Simulation summary

C (Fd-3m), W substituting for C at the 90° Shockley partial, Burgers vector 1/6⟨112⟩, line along ⟨110⟩, glide plane (111), core structure: glide set, with the double-period reconstruction, one defect per 10.1 Å of line | r2SCAN | distance from W to its nearest atom (at the core, charge 0): 1.77 Å | Löwdin charge of W (at the core, charge 0): 0.92 e | distance of its best site from the core's centre (charge 0): 0.1 Å | excess Voronoi volume of its best site in the clean core (charge 0): 3.7 %